First-principles data

Ta2O2(SO4)3 in Pna2_1, no. 33 was studied in DFT-r2SCAN, where its calculated bandgap energy equals 4.33 eV.

Eu2O2Cl in P-3m1, no. 164 was studied in DFT-HSE06, where its calculated bandgap energy equals 0.00 eV.

Within DFT-HSE06, Sr2YFeO5 in Cmc2_1, no. 36 is found to have a calculated bandgap energy of 4.26 eV.

Rb3Tl2PaSe6 in C2/m was studied in r²SCAN+rVV10, where its calculated bandgap energy equals 0.00 eV.

Cu2ZrSe3 in C2/m was studied in DFT-r2SCAN, where its calculated bandgap energy equals 0.55 eV.

BaGeRuO5 in C2/c was studied in DFT-HSE06, where its calculated bandgap energy equals 2.06 eV.

Zr2Te2Se in P-3m1, no. 164 was studied in DFT-HSE06, where its calculated bandgap energy equals 0.00 eV.

Within DFT-HSE06, ordered TiBr1.5Cl1.5 in Pm, no. 6 is found to have a calculated bandgap energy of 2.47 eV.